Crystal & Theory & Remark & Result \\
\hline
hexagonal Zr(0001) on rhombohedral SrSn2As2(0001) & r²SCAN+rVV10 & - & ideal work of separation (W_sep) 1.54 J/m²; smallest cross-interface atomic separation 2.73 angstrom; contact potential difference Φ(Zr) − Φ(SrSn2As2) 0.609 eV \\
R-3c InF3(01-12) on F-43m AlP(110) & r²SCAN+rVV10 & - & ideal work of separation (W_sep) 1.28 J/m²; smallest cross-interface atomic separation 1.74 angstrom; interface dipole potential -0.222 eV \\
P42/mnm ZnF2(100) on P63mc BeO(11-20) & r²SCAN+rVV10 & - & ideal work of separation (W_sep) 1.29 J/m²; smallest cross-interface atomic separation 1.59 angstrom; interface dipole potential -0.114 eV \\
P63mc ZnO(11-20) on I41/amd ScVO4(110) & r²SCAN+rVV10 & - & ideal work of separation (W_sep) 0.850 J/m²; smallest cross-interface atomic separation 2.01 angstrom; interface dipole potential -0.309 eV \\
B1 KF(100) on orthorhombic CsPbBr3(010) & r²SCAN+rVV10 & - & ideal work of separation (W_sep) 0.343 J/m²; smallest cross-interface atomic separation 2.47 angstrom; interface dipole potential -1.68 eV \\
hexagonal Ru7B3(10-10) on trigonal Ta2C(01-11) & r²SCAN+rVV10 & - & ideal work of separation (W_sep) 5.26 J/m²; smallest cross-interface atomic separation 2.05 angstrom; contact potential difference Φ(Ru7B3) − Φ(Ta2C) 0.338 eV \\
P63mc AlN(0001)A on P63mc ZnO(0001)B, fit 4 & r²SCAN+rVV10 & - & ideal work of separation (W_sep) 5.01 J/m²; smallest cross-interface atomic separation 1.82 angstrom; interface dipole potential 0.539 eV \\
3C-Ag(110) on cubic antiperovskite Sr3BiN(110) & r²SCAN+rVV10 & this method failed a lab check: work of separation & ideal work of separation (W_sep) 1.30 J/m² \\
tetragonal Mn2Au(110) on CsCl-type HoRh(111) & r²SCAN+rVV10 & - & ideal work of separation (W_sep) 2.93 J/m²; smallest cross-interface atomic separation 2.57 angstrom; contact potential difference Φ(Mn2Au) − Φ(HoRh) 0.673 eV \\
cubic Li2Te(111) on trigonal Sm2O2Se(01-11) & r²SCAN+rVV10 & - & ideal work of separation (W_sep) 0.516 J/m²; smallest cross-interface atomic separation 1.94 angstrom; interface dipole potential -0.156 eV \\
hexagonal InGaO3(10-12) on cubic CdTe(110) & r²SCAN+rVV10 & - & ideal work of separation (W_sep) 0.649 J/m²; smallest cross-interface atomic separation 2.18 angstrom; interface dipole potential 0.829 eV \\
hexagonal Ti(0001) on cubic GaSb(111)B, lattice match 3 & r²SCAN+rVV10 & this method failed a lab check: work of separation & ideal work of separation (W_sep) 3.15 J/m² \\
orthorhombic perovskite YScO3(001) on orthorhombic perovskite BaTiO3(010) & r²SCAN+rVV10 & - & ideal work of separation (W_sep) 2.75 J/m²; smallest cross-interface atomic separation 2.04 angstrom; interface dipole potential 0.269 eV \\
Fm-3m TiC(100) on Fm-3m CaO(100) & r²SCAN+rVV10 & this method failed a lab check: work of separation & ideal work of separation (W_sep) 0.661 J/m² \\
hexagonal Si3N4(11-20) on hexagonal AlN(10-10) & r²SCAN+rVV10 & - & ideal work of separation (W_sep) 1.78 J/m²; smallest cross-interface atomic separation 1.60 angstrom; interface dipole potential 2.76 eV \\
body-centered cubic W(110) on tetragonal Nb4O5(100) & r²SCAN+rVV10 & - & ideal work of separation (W_sep) 4.00 J/m²; smallest cross-interface atomic separation 2.03 angstrom; contact potential difference Φ(W) − Φ(Nb4O5) 0.822 eV \\